DFT results

formula	system	functional	remark	harmonic normal-mode frequency [cm-1]
hydroxylated α-cristobalite SiO2(101) (single silanols, 4.9 OH/nm²)	band of the Si-O stretch of OH bonded to Si (mixed with the motion of the slab's own bonds; one mode per cell) at the reacting site before the step O-HfCl3* + H2Se → O-HfCl2(SeH)* + HCl (earlier: HfCl4 binds at O-H and loses Cl as HCl), cell area 1.6 nm²	HSE06-D3(BJ)	such values missed their lab check in r2SCAN+rVV10	982